{"compound": "bixbyite In₂O₃", "space_group": "Ia3̄", "system": "copper on the indium site, In site, CN = 6 (O), d_avg = 2.19 Å, M = 2 μB (q = 0), 1 μB (q = -1), metastable at q = 0", "method": "HISS", "remark": "the host also self-traps holes; such values missed their lab check", "vertical PL energy, valence band hole captured by the defect at q = -1 [eV]": 0.48, "E_opt (vertical), hole photoionization to the valence band from charge 0 [eV]": 2.56}
{"compound": "rutile TiO₂:Mg (1 Mg_Ti + 1 Mg_i per 8 f.u.)", "system": "minimum-energy configuration among those examined, no residual stress, sp. gr. P1, rutile parent-cell axes (a ≤ b)", "method": "r²SCAN+rVV10", "remark": "this method missed its lab check; undoped rutile TiO2 comes out much too soft", "soft phonon frequency for polarization along a [cm-1]": 171, "soft-mode frequency ω_s in the b direction [cm-1]": 171, "frequency of the soft mode polarized along c [cm-1]": 124, "Δε_soft/ε_ion along a": 0.12, "soft-mode fraction of the ionic dielectric tensor component ε_ion,bb": 0.18, "proportion of the ionic dielectric response along c arising from the soft phonon": 0.30}
{"compound": "decomposition of the PO adsorbate to O and P adatoms on aluminum-terminated Al₃Ta(110)", "method": "harmonic transition-state theory on RPBE//rev-vdW-DF2", "remark": "the saddle is mainly another motion than the bond's breaking", "base-10 logarithm of the forward reaction rate constant in s⁻¹ at 200 °C": 10.5, "base-10 logarithm of the forward reaction rate constant in s⁻¹ at 300 °C": 10.9, "base-10 logarithm of the forward reaction rate constant in s⁻¹ at 400 °C": 11.1, "log10 of the reverse rate constant in s⁻¹ at 300 °C, per site at unit coverages": -0.5}
{"compound": "strontium gold germanide SrAu₂Ge₂", "space_group": "I4/mmm", "system": "crystal structure from r2SCAN", "method": "r²SCAN + Boltzmann transport with a constant mean free path", "remark": "not checked against measurements", "orbital MR (B ⊥ I, Bλ = 100 T nm, three-axis average) [%]": 1.2, "orbital MR (B ⊥ I, Bλ = 1000 T nm, three-axis average) [%]": 27, "longitudinal orbital magnetoresistance Δρ/ρ at Bℓ = 100 T nm, averaged over three axes [%]": 0.25, "longitudinal orbital magnetoresistance Δρ/ρ at Bℓ = 1000 T nm, averaged over three axes [%]": 7.5}
{"compound": "amorphous form of InGaZnO₄", "system": "O atom (bonded to 1 In and 2 Ga; to 1 In, 2 Ga and 1 Zn without the defect; 2.75 Å from the defect) at an O vacancy holding one H (charge +1; as H on metal; the missing O was bonded to 1 In, 1 Ga and 1 Zn; nearest metals Zn at 1.9 Å, Ga at 2.0 Å, In at 2.2 Å, Ga at 2.6 Å and Ga at 2.9 Å)", "method": "r2SCAN", "remark": "not checked against measurements; a learned potential made the glass; without the cell's charged background, about 0.2 eV higher per unit of positive charge; with the core hole its sign may differ", "O 1s XPS binding energy shift (initial-state approximation) referenced to the mean of all O sites in the defect-free film [eV]": 0.25, "O 1s binding energy shift in the initial-state approximation, relative to the same atom without the defect [eV]": 0.11}
{"compound": "ZnO (P63mc) at a doping level of 2.6×10²¹ cm⁻³ (6.25% substitution of Zn by Lu)", "system": "non-SOC calculation, ordered array of neutral impurities, host at its undoped r2SCAN lattice constants", "method": "r2SCAN", "remark": "the same calculation in HSE06 missed its lab check", "rigid-band optical mass m*_opt along c of the undoped crystal at matched electron density [m_0]": 0.570, "m_opt,⊥c (undoped host, RBA, matched electron concentration) [m_0]": 0.592}
{"compound": "Ni5Al3", "space_group": "Cmmm", "system": "(010) top surface, current in that plane and perpendicular to [001], single crystal with fully diffuse surfaces, with the a axis shorter than b", "method": "r²SCAN + a Boltzmann size-effect model", "remark": "not checked against measurements; its bulk resistivity comes from a calculation that missed its lab check", "295 K resistivity of a square nanowire, 5 nm × 5 nm cross-section [μΩ·cm]": 33.6, "295 K resistivity of a square nanowire, 10 nm × 10 nm cross-section [μΩ·cm]": 22.1, "295 K resistivity of a square nanowire, 20 nm × 20 nm cross-section [μΩ·cm]": 16.2}
{"compound": "an extra Mo atom in borosilicate glass with four B to 15 Si", "system": "mean over cells' lowest sites", "method": "r²SCAN+rVV10 on r²SCAN geometries", "remark": "not checked against measurements; the glass is a bond-switching model", "ε(+1/+2) − E_v [eV]": 1.92, "ε(0/+1) − E_v [eV]": 3.83}